First-principles data

DFT-r2SCAN gives an O atom (bonded to 2 In and 2 Zn; 3.56 Å from the defect) at interstitial H (charge -1; as a hydroxyl; nearest metals In at 2.7 Å, In at 2.8 Å, In at 2.8 Å, Ga at 2.8 Å and Ga at 2.9 Å) in low-density amorphous structure of InGaZnO4 at 4.75 grams per cubic centimetre (remark: not checked against measurements; a learned potential made the glass; it may ionize in a larger cell; metals trap two of the electrons, and in HSE06 such forms are almost never as stable as charge +1; includes a lasting rearrangement of the glass; without the cell's charged background, about 0.2 eV higher per unit of positive charge; with the core hole its sign may differ) an initial-state O 1s binding-energy shift (relative to its element's mean in the defect-free film) of -0.08 eV and an initial-state O 1s binding-energy shift (relative to the same atom without the defect) of 0.04 eV.